| Compound | Symmetry | System | Functional | Remark | Calculated band gap E$_{g}$ [eV] |
|---|---|---|---|---|---|
| In$_{3}$AsSb$_{2}$ | I$\bar{4}$m2 | (100) slab, 9.1 Å film | LAK | - | 1.00 |
| In$_{2}$ScGa$_{2}$AlN$_{6}$ | Cm | - | DFT (PBE) | - | 1.37 |
| Ta$_{3}$HfTi$_{4}$Si$_{8}$ | Pmm2 | - | DFT (r2SCAN) | - | 0.00 |
| PtPd3Ge2Si2 | Pm | - | DFT (PBE) | - | 0.00 |
| InAlPAs | Pmm2 | - | DFT (PBEsol) | - | 1.03 |
| HfSn$_{3}$Se$_{8}$ | P2/m | freestanding sheet, 1 layer | PBE+D3(BJ) | doubtful: the gap is so narrow that the bands may be crossed or inverted | 0.04 |
| HfZrO4 | Pmmn | (010) surface, 7.1 Å film | DFT (r2SCAN) | - | 4.05 |
| disodium sulfate-V | - | (010) slab, 7.3 Å film | rSCAN | - | 4.99 |
| BeCd$_{2}$SSe$_{2}$ | Imm2 | - | HSE06@PBE | - | 1.92 |
| α-gallium germanium telluride | - | freestanding sheet, 1 layer | r²SCAN+D3(BJ) | - | 1.19 |
| TiCl$_{4}$ (tetrachlorotitanium) | C2/c | - | hybrid DFT (HSE06) | - | 3.60 |
| AlGaV$_{2}$Se$_{8}$ | C2 | - | DFT (PBE) | doubtful: the gap is so narrow that the bands may be crossed or inverted | 0.14 |